Computed values

DFT-LDA predicts that rhodium incorporated on the gallium sublattice in chalcopyrite CuGaS2 in I-42d (on 1 of 8 sublattice sites) has a calculated HOMO-LUMO gap of 0.000 eV.
optB88-vdW predicts that the (10-10) surface of Ag1 Mn1 Se2 in P-3m1 (6.5 Å slab) has a total magnetic moment per atom of 1.00 μB/atom.
r2SCAN meta-GGA gives gold incorporated on the ruthenium sublattice in B1 Ga2 Ru2 Y1 in P4/mmm (on 1 of 8 sublattice sites) a density of electronic states g(E) within roughly 0.4 eV on either side of the Fermi level of 0.368 states/eV per atom.
EAM (force field) gives the (11-20) surface of Ag3 Al3 Cu2 in P3m1 (5.7 Å slab) a surface formation energy of 1.19 J m⁻².
r2SCAN+rVV10 predicts that C6 Hf7 N2 Ti1 in Cm has a density of electronic states g(E) within roughly 0.4 eV on either side of the Fermi level of 0.141 states/eV per atom.
optPBE-vdW gives the (11-20) surface of Al1 Pd2 Sr1 in R-3m (8.7 Å slab) a WF of 3.80 eV.
PBEsol+DMFT gives Fe4 Hf1 Ni1 in F-43m a long-time d-shell moment in the paramagnet (maximum over sites) of 1.346 μB, a max. d-shell μ_inst of 2.156 μB and a quasiparticle mass enhancement factor m*/mb of 3.064.
MS2 gives the (11-20) surface of GaAlPAs in P3m1 (3.9 Å film) (remark: doubtful: it includes the strain energy of another functional's geometry) a surface formation energy of 0.68 J m⁻².